First-principles data

Calculations on a Li-on-P substitution (site 4 of 5) in BeP₂ [C2/c] (site fraction 1/32) with DFT-HSE06 yield a substitution energy of 2.03 eV.
With SCAN+rVV10, we obtain for FeVP2O8F2 [P-1] a maximum atom-resolved spin moment of 4.220 μB.
With WC, we obtain for a (001)-oriented surface of I₃Tl [Pnma] (thickness t = 9.6 Å) a VBM depth below vacuum of 5.89 eV.
With MS0, we obtain for a neutral La vacancy (site 3 of 3) in SrLa3Au4 [P4/mmm] (32-atom cell, from the pure elements) (remark: doubtful: it includes the strain energy of another functional's geometry) a formation enthalpy of 2.12 eV.